crystal, symmetry, case, theory, remark, result
Cs1 F2, I4/mmm, "[110], [001] shear strain component = +3.6%", hybrid DFT (HSE06), -, calculated bandgap energy 0.0 eV
Hf1 Pt4 Si2 Y1, P-6m2, -, DFT-PBEsol, -, V/N 17 A^3/atom
LaTaSi3, P63/mmc, -, DFT (LDA), -, ΔE_f -0.7 eV/atom
NbMo2Cu, P4/mmm, -, MACE-MPA-0 (machine-learned potential), -, wavenumber of the lowest-lying optical phonon at the Brillouin zone centre (negative if imaginary) 134.1 cm⁻¹
TlGaF6, R-3, -, r2SCAN+D3(BJ)-ATM, -, V/N 13 A^3/atom
Al3 Nb1 Ti2, Cmmm, -, DFT (r2SCAN), -, wavenumber of the lowest-lying optical phonon at the Brillouin zone centre (negative if imaginary) 218.7 cm⁻¹
Cu2 Rh1 Ti1, I4/mmm, -, DFT-PBEsol, -, Debye temperature from elastic wave velocities 393.7 K
C2 Ge1 Sn3, I-4m2, -, DFT (r2SCAN), -, average DOS within approximately ±0.4 eV of the Fermi level 0.090 states/eV per atom; frequency of the highest optical mode at Γ in the computed cell 554.6 cm⁻¹
Co1 O8 Rh3, R-3m, -, rVV10, -, wavenumber of the lowest-lying optical phonon at the Brillouin zone centre (negative if imaginary) -117.5 cm⁻¹
B19 MoRh, -, -, HISS, -, V/N 14 A^3/atom
Ag3 Ca1 Ga2, Cmmm, -, DFT-PBEsol, -, V/N 19 A^3/atom
Hg4Se3Te, P3m1, -, revPBE0, "doubtful: the run may have ended in a false, metastable or unconverged electronic or spin state", calculated bandgap energy 0.6 eV
Al1 In2 Pd9, Immm, -, HSEsol, -, V/N 15 A^3/atom
Ag1 Br8 Cu1 Ga2, C2, 3 GPa, B3PW91, -, calculated bandgap energy 3.7 eV
CaMg2Bi2, P-3m1, -1.5% biaxial strain in the (0001) plane, SCAN0, -, calculated bandgap energy 1.9 eV
Mn4Co3Ni, P4/mmm, -, DFT (r2SCAN), -, V/N 12 A^3/atom